DFT results

At the TASK level, GaSe2 [P1, #1] (uniaxial [100] strain of +1.6%) shows an electron effective mass m* of 0.30 m₀.

According to rMS-RPBEl, AlGa4NAs4 [R3m, #160] (remark: doubtful: it includes the strain energy of another functional's geometry) has a formation enthalpy of -0.2 eV atom⁻¹.

At the r2SCAN level, Ir8Ni [I4/mmm, #139] (+2% (110) biaxial strain) shows a density of electronic states g(E) within roughly 0.2 eV on either side of the Fermi level of 1.119 states/eV per atom, a strain energy per atom of 19.25 meV atom⁻¹ and an average in-plane stress (tensile positive) of 10.66 GPa.

At the LDA+SOC level, WTa [Cmme] shows a density of electronic states g(E) within roughly 0.2 eV on either side of the Fermi level of 0.725 states/eV per atom and a Fermi-surface average of v_F of 5.447 10⁵ m/s.

At the PBEsol+SOC level, NdScOS2 [P4/nmm] shows a density of electronic states g(E) within roughly 0.2 eV on either side of the Fermi level of 1.262 states/eV per atom, a highest spin magnetic moment among all atomic sites of 2.683 μ_B and a max. abs. orbital moment on a single atom of 2.289 μ_B.

According to PBEsol, Mn3Ge [Pm-3n, #223] (same cell size and shape as Mo3Ge) has a nearest-neighbor distance averaged over all atoms of 2.525 angstrom and a mean distance between the manganese site and the 14 closest atoms of 2.851 angstrom.

At the rSCAN level, AgBi2S3Cl [P21/m, #11] (-2% (001) biaxial strain) shows an electron effective mass m* of 0.34 m₀.

At the r2SCAN level, WTiSn2Se8 [C2/m, #12] (same cell size and shape as WTiSn2S8) shows a nearest-neighbor distance averaged over all atoms of 2.552 angstrom and a mean distance between the selenium site and the 3 closest atoms of 2.607 angstrom.

At the mBEEF level, Ir2NiCuAl2 [P4mm] (remark: doubtful: it includes the strain energy of another functional's geometry) shows a formation enthalpy of -0.6 eV atom⁻¹.

At the SCAN level, Ti2MoGa2 [P4/mbm, #127] shows a density of electronic states g(E) within roughly 0.2 eV on either side of the Fermi level of 0.617 states/eV per atom.

According to HSE06+BSE, Mg2Pb2S2TeSe [Pm, #6] has a ground-state direct-exciton binding energy of 0.336 eV, a lowest bright exciton energy of 1.917 eV and an optical absorption threshold at 10 per micron of 1.752 eV.

According to HSE06, RuNi5 [Amm2, #38] (remark: doubtful: it includes the strain energy of another functional's geometry) has a formation enthalpy of 0.0 eV atom⁻¹.

At the PET-OMat-S (machine-learned potential) level, Cu3Ag2Sn [Amm2, #38] (uniaxial [100] strain of +2.4%) shows a strain energy per atom of 1.032 meV atom⁻¹ and a stress along the uniaxial loading direction (positive for tension) of 1.036 GPa.

At the PBEsol level, TaAg5Zn4 [P4/mmm, #123] (remark: without LO-TO splitting) shows a highest optical phonon frequency at Γ of 182 cm-1.

According to PET-OMat-S (machine-learned potential), SnGe2SeTe2 [Immm, #71] has a volume per atom of 27 Å³/atom.

According to r2SCAN, Cs2Cd2SbBi [P4mm] has a formation enthalpy of -0.5 eV atom⁻¹.